{"compound": "t-HfO₂ (110) slab in vacuum (P42/nmc, 2 cation layers)", "system": "indices in the a, b, c = 3.6, 3.6, 5.2 Å setting, adsorbate-free, no symmetry breaking allowed", "method": "r2SCAN on r2SCAN+rVV10 geometries", "remark": "not checked against measurements", "energy of the parent bulk crystal relative to the bulk monoclinic (P21/c) phase [meV per cation]": 147.5}
{"compound": "RuO2 adsorbed on Ru(0001) precovered with 15.7 Si per nm²", "system": "1.02 nm² cell", "method": "optB88-vdW//rev-vdW-DF2", "remark": "the same calculation in rev-vdW-DF2 missed its lab check on clean surfaces; the layer is metastable", "adsorption energy E_ads (negative = bound) [eV]": -6.35, "change in adsorption energy relative to the clean surface (positive = weaker binding) [eV]": -1.39}
{"compound": "CdCl2-type NiCl2", "space_group": "R-3m", "method": "r2SCAN+rVV10//rev-vdW-DF2", "remark": "not checked against measurements; open d shells are described poorly without a U", "ΔGf(200 °C) from Ni(s) and Cl₂(g, 1 bar), harmonic approximation [eV atom⁻¹]": -0.882, "ΔGf(300 °C) from Ni(s) and Cl₂(g, 1 bar), harmonic approximation [eV atom⁻¹]": -0.830, "ΔGf(400 °C) from Ni(s) and Cl₂(g, 1 bar), harmonic approximation [eV atom⁻¹]": -0.778}
{"compound": "molybdenum disilicide", "space_group": "I4/mmm, No. 139", "system": "Ti diffusion by exchange with a vacancy, on the Mo sublattice, in a pair with one Mo vacancy", "method": "RPBE on r2SCAN geometries", "remark": "not checked against measurements; may not be converged with the cell's size; a structure wasn't relaxed in its final electronic state", "solute–vacancy binding energy (positive = attractive) [eV]": 0.05}
{"compound": "SiH2(NHtBu)2 adsorbed on dried amorphous SiO2, with strained, exposed Si and 1.4 free OH per nm²", "system": "molecularly adsorbed at 0.69 per nm²", "method": "RPBE-D3//r2SCAN+rVV10", "remark": "the same calculation in r2SCAN+rVV10 missed its lab check; one small patch, and a learned potential made the glass; the surface is metastable, as it has a lower form", "adsorption energy (negative if bound) [eV]": -1.78}
{"compound": "t-HfO₂:B (P42/nmc) with 12.5% B on the cation sublattice and 3.12% charge-compensating V_O on the O sublattice", "system": "relaxed lattice parameters and positions (zero stress), one Hf₂₈B₄O₆₂ SQS, no configurational averaging", "method": "HSE06 on r2SCAN+rVV10 geometries", "remark": "not checked against measurements; the tetragonal cell is distorted, and is tetragonal only on average", "calculated bandgap energy (counting any defect levels) [eV]": 5.01}
{"compound": "process CCl₃Br(g) + e⁻ → CCl₃(g) + Br⁺(g) + 2e⁻", "method": "ωB97M-V//ωB97X-D3(BJ)", "thermodynamic threshold energy at 0 K [eV]": 13.90}
{"compound": "amorphous Al₂O₃ with 7.2 OH per 100 Å² of surface", "system": "N,N-dimethylaniline adsorbed, 1.11 nm² periodic slab model", "method": "r2SCAN+rVV10", "remark": "one patch of a glass that a learned potential made; the slab has a lower form", "d(N_ads–Al_surf), shortest [Å]": 2.21, "maximum adsorption-induced N–C bond stretching in the molecule [%]": 6, "total Bader charge of the adsorbed molecule [e]": 0.04}
{"compound": "an O vacancy near the interface of Al2O3 on Al0.25Ga0.75N(0001)", "system": "4.8 Å into the amorphous Al2O3 from interface 1, the Ga face, (0001), of Al0.25Ga0.75N against Al2O3, at a site bonded to 3 Al", "method": "HISS", "remark": "one site in one model; a nearby site is lower; a lower state of another sort isn't counted; not converged with the cell's size; a lower structure may be missing; the same calculation in HSE06 missed its lab check", "Fermi level position above the Al₀.₂₅Ga₀.₇₅N VBM where the stable charge state changes between +2 and +1 [eV]": 2.93}
{"compound": "Si_Al at the 180° (10-10) domain wall in wurtzite AlN", "system": "zigzag IDB* held planar during migration, +4% biaxial strain normal to the polar axis, one defect in charge state +1 per 94 Å² of boundary", "method": "PBEsol on r2SCAN+rVV10 geometries", "remark": "not checked against measurements; uncorrected for its images' field, which can attract the wall", "easier-direction activation barrier for a domain-wall step across the defect [eV]": 2.208, "barrier to the wall stepping through the defect in the less favourable direction [eV]": 2.354, "overall activation energy for the domain wall to cross the defect, easier direction [eV]": 2.293, "Ea for domain-wall motion past the defect (overall, hard direction) [eV]": 2.354}
{"compound": "reaction MoCp(CO)2(NO)* → Mo(cyclo[CCHCHCHCH])(CO)2(NO)* + H* on Mo(110) precovered with 1.7 (Cp) per nm²", "system": "periodic surface cell of 1.75 square nanometres", "method": "rev-vdW-DF2", "remark": "this method missed its lab check on clean surfaces' barriers; the barrier may be too high, as the path starts above the reactants' lowest state", "transition-state energy referenced to the vapour-phase reactant [eV]": -3.97}
{"compound": "Si–N bond cleavage by aqueous H₂PO₄⁻ in the silicon nitride cluster model Si(NH₂)₃-NH₂", "system": "3 extra explicit H2O, [etchant] = 1 M, associative pathway", "method": "PBE0-D3(BJ)/SMD//B3LYP-D4", "remark": "this method missed its lab check; the change with temperature is unreliable; ωB97M-V's Si-N barriers are far below those from measured etch rates", "log10(k_Eyring/s⁻¹) per bond at 80 °C with 1 mol/L etchant": 7.2, "log10(k_Eyring/s⁻¹) per bond at 160 °C with 1 mol/L etchant": 6.5}